Simulation summary

InN(0001) with adsorbed H, reaction GaCl(g) → GaCl* (adsorption of a growth species), H on 3 of every 4 surface atoms, 1.30 nm² slab cell / rev-vdW-DF2//r2SCAN+rVV10 (remark: not checked against measurements) / energy change on adsorption ΔE: -1.11 eV
AlMe2Cl adsorbed on bare Pd(111), coverage 0.95 per nm², intact / rev-vdW-DF2 (remark: the same calculation in r2SCAN+rVV10 missed its lab check; partly dissociated, with a bond stretched by over 18%) / adsorption energy relative to ½ [AlMe2Cl]2: -1.25 eV
AlMe3 adsorbed on fluorinated monoclinic HfO2(-111), with 18.3 F per nm², coverage 0.76 per nm², intact / HSE06-D3//r2SCAN+rVV10 (remark: not checked against measurements; partly dissociated, with a bond stretched by over 18%; the surface is metastable, as it has a lower form; at best metastable, as a reacted form is lower in r2SCAN+rVV10; a bond of the surface opens) / adsorption energy relative to half a TMA dimer in the gas phase: -0.51 eV
one H2 molecule on free-standing pristine graphene / RPBE-D3(0) on r2SCAN+rVV10 geometries (remark: r2SCAN+rVV10 missed its lab check on the few such cases measured) / adsorption energy E_ads in the physisorbed state (negative when bound): -0.064 eV